Computed values

YCuPb [P6_3mc] by anisotropic Eliashberg theory in PBEsol → Tc (aniso. Eliashberg) 0.0 K
RaPdHg [P6_3/mmc] by anisotropic Eliashberg theory in PBEsol → Tc (aniso. Eliashberg) 0.0 K
Ac2Cu2Se [R-3m] by anisotropic Eliashberg theory in PBEsol → Tc (aniso. Eliashberg) 0.2 K
NaAuIn2 [Cmcm] by anisotropic Eliashberg theory in PBEsol → Tc (aniso. Eliashberg) 0.0 K
MgTl3 [Pm-3m] by anisotropic Eliashberg theory in PBEsol → Tc (aniso. Eliashberg) 3.3 K
ScZrSi2 [Amm2] by anisotropic Eliashberg theory in PBEsol → Tc (aniso. Eliashberg) 0.0 K
AuTl2 [I4/mcm] by anisotropic Eliashberg theory in PBEsol → Tc (aniso. Eliashberg) 2.1 K [measured: superconducting temperature = 4.2 K (C16)]
LiCoTaSe4 [R3m] by anisotropic Eliashberg theory in PBEsol → Tc (aniso. Eliashberg) 8.4 K
IrPtP [F-43m] by anisotropic Eliashberg theory in PBEsol → Tc (aniso. Eliashberg) 6.1 K
CaC2-type YC2 by anisotropic Eliashberg theory in PBEsol → Tc (aniso. Eliashberg) 2.7 K [measured: superconducting temperature = 3.88 K (CaC2 type, approximate, earlier report)]
YRuAsO [P4/nmm] by anisotropic Eliashberg theory in PBEsol → Tc (aniso. Eliashberg) 0.0 K
Ti2InC MAX phase by anisotropic Eliashberg theory in PBEsol → Tc (aniso. Eliashberg) 0.0 K [measured: superconducting temperature = 3.1 K]
CaPtP [I4_1md] by anisotropic Eliashberg theory in PBEsol → Tc (aniso. Eliashberg) 0.5 K
Nb7Ru [Im-3m] by anisotropic Eliashberg theory in PBEsol → Tc (aniso. Eliashberg) 3.2 K
Cu2Be [I4/mmm] by anisotropic Eliashberg theory in PBEsol → Tc (aniso. Eliashberg) 0.0 K
YAl [Pm-3m] by anisotropic Eliashberg theory in PBEsol → Tc (aniso. Eliashberg) 0.0 K
B2 LuCu by anisotropic Eliashberg theory in PBEsol → Tc (aniso. Eliashberg) 0.0 K
ScHf3CN3 [Pm-3m] by anisotropic Eliashberg theory in PBEsol → Tc (aniso. Eliashberg) 0.7 K
LiSrCu2P2 [P-3m1] by anisotropic Eliashberg theory in PBEsol → Tc (aniso. Eliashberg) 0.0 K
LuPtAu [I4mm] by anisotropic Eliashberg theory in PBEsol → Tc (aniso. Eliashberg) 0.0 K
CaYH4 [P4/mmm] by anisotropic Eliashberg theory in PBEsol → Tc (aniso. Eliashberg) 0.0 K
tetragonal WSi2 by anisotropic Eliashberg theory in PBEsol → Tc (aniso. Eliashberg) 0.0 K
SrAu2 [Imma] by anisotropic Eliashberg theory in PBEsol → Tc (aniso. Eliashberg) 0.0 K
MgIn2Te3 [Immm] by anisotropic Eliashberg theory in PBEsol → Tc (aniso. Eliashberg) 0.4 K